DFT results

| Formula | Symmetry | Theory | Remark | Energy of mixing from CoNi4 and FeNi4 in the I4/m structure [meV/atom] |
|---|---|---|---|---|
| FeCoNi8 | P4/m, #83 | AM05 | doubtful: it includes the strain energy of another functional's geometry | -1.752 |